According to HSE06, the F$_{O}$–Mg$_{Al}$ pair in rhombohedral LAO (No. 167) (remark: a level of F_O–Mg_Al may be missing) has an association energy (positive means attraction) for E$_F$ at the VBM of 0.08 eV, an association energy (positive means attraction) for E$_F$ at midgap of 0.41 eV and an association energy (positive means attraction) for E$_F$ at the CBM of 0.41 eV.